Simulation summary

Task: estimate the r²SCAN result for Ni7Sn8 in P2/m.
Answer: magnetization M 0.0 μ_B/atom

Q: What does optB86b-vdW give for Ba2PbBi3Sb2 in Cmmm?
A: The formation energy per atom is -0.5 eV atom⁻¹.

Q: What does r²SCAN give for SrRu₂P₂ in No. 139?
A: The crystallographic density Dx is 6.34 g/cm^3, the energy relative to competing phases is -221 meV/atom, the E_coh per atom is 5.28 eV atom⁻¹ and the DOS at the Fermi level is 0.31 per eV per atom.

Q: What does r²SCAN give for Th6PdSi2 in I4/mcm?
A: The crystallographic density Dx is 10.72 g/cm^3, the energy relative to competing phases is 57 meV/atom, the E_coh per atom is 5.95 eV atom⁻¹ and the DOS at the Fermi level is 1.22 per eV per atom.